Calculated properties

CCSD(T)//PBE0-D3(BJ) gives the gas-phase reaction AgCl(C2Me2) → AgCl + butyne (C2Me2: 2-butyne, butyne: 2-butyne) (remark: not checked against measurements) a bond dissociation enthalpy at 298 K of 120.0 kJ mol⁻¹.
CCSD(T)//PBE0-D3(BJ) gives the gas-phase reaction Sr(EtCp)2 → Sr(EtCp) + EtCp (remark: not checked against measurements) a bond dissociation enthalpy at 298 K of 377.2 kJ mol⁻¹.
CCSD(T)//PBE0-D3(BJ) predicts that the gas-phase reaction BiMe2 → BiMe + Me (remark: not checked against measurements) has a bond dissociation enthalpy at 298 K of 164.4 kJ mol⁻¹.
CCSD(T)//PBE0-D3(BJ) gives the gas-phase reaction BHI2 → BHI + I (remark: not checked against measurements) a bond dissociation enthalpy at 298 K of 341.7 kJ mol⁻¹.
ωB97M-V//PBE0-D3(BJ) gives the gas-phase reaction W(NtBu)2(OiPr)2 → W(NtBu)2(OiPr) + OiPr (remark: not checked against measurements) a bond dissociation enthalpy at 298 K of 423.9 kJ mol⁻¹, a ΔGr at 298 K and 1 bar of 359 kJ mol⁻¹, a ΔGr at 500 K and 1 bar of 313 kJ mol⁻¹ and a ΔGr at 700 K and 1 bar of 267 kJ mol⁻¹.
PBE0-D3(BJ) gives the gas-phase reaction ReO3Et → ReO3 + Et a bond dissociation enthalpy at 298 K of 322.1 kJ mol⁻¹ and a reaction entropy change at 298 K, 1 bar of 188 J/(mol K).
CCSD(T)//PBE0-D3(BJ) gives the gas-phase reaction Te(NiPr2)2 → Te(NiPr2) + NiPr2 (remark: not checked against measurements) a bond dissociation enthalpy at 298 K of 167.1 kJ mol⁻¹.
PBE0-D3(BJ) predicts that the gas-phase reaction ZnH(SiMe3) → ZnH + SiMe3 has a bond dissociation enthalpy at 298 K of 267.4 kJ mol⁻¹ and a reaction entropy change at 298 K, 1 bar of 154 J/(mol K).
ωB97M(2)//PBE0-D3(BJ) predicts that the gas-phase reaction MgCl(OtBu) → MgCl + OtBu (remark: not checked against measurements) has a bond dissociation enthalpy at 298 K of 389.6 kJ mol⁻¹.
r2SCAN-D4//PBE0-D3(BJ) predicts that the gas-phase reaction Ge(vinyl)4 → Ge(vinyl)3 + vinyl (remark: not checked against measurements) has a bond dissociation enthalpy at 298 K of 316.7 kJ mol⁻¹.
CCSD(T)//PBE0-D3(BJ) gives the gas-phase reaction BMe(OMe)2 → B(OMe)2 + Me (remark: not checked against measurements) a bond dissociation enthalpy at 298 K of 440.8 kJ mol⁻¹.
ωB97M(2)//PBE0-D3(BJ) predicts that the gas-phase reaction HfCl3(OiPr) → HfCl3 + OiPr (remark: not checked against measurements) has a bond dissociation enthalpy at 298 K of 529.0 kJ mol⁻¹.
ωB97M(2)//PBE0-D3(BJ) predicts that the gas-phase reaction ZnH(OEt) → ZnH + OEt (remark: not checked against measurements) has a bond dissociation enthalpy at 298 K of 371.9 kJ mol⁻¹.
ωB97M-V//PBE0-D3(BJ) gives the gas-phase reaction Si(NH2)2(NMe2)2 → Si(NH2)(NMe2)2 + NH2 (remark: not checked against measurements) a bond dissociation enthalpy at 298 K of 475.7 kJ mol⁻¹, a ΔGr at 298 K and 1 bar of 417 kJ mol⁻¹, a ΔGr at 500 K and 1 bar of 378 kJ mol⁻¹ and a ΔGr at 700 K and 1 bar of 340 kJ mol⁻¹.
r2SCAN-D4//PBE0-D3(BJ) predicts that the gas-phase reaction Ge(iBu)4 → Ge(iBu)3 + iBu has a bond dissociation enthalpy at 298 K of 293.5 kJ mol⁻¹.
ωB97M(2)//PBE0-D3(BJ) predicts that the gas-phase reaction GaF2 → GaF + F (remark: not checked against measurements) has a bond dissociation enthalpy at 298 K of 280.2 kJ mol⁻¹.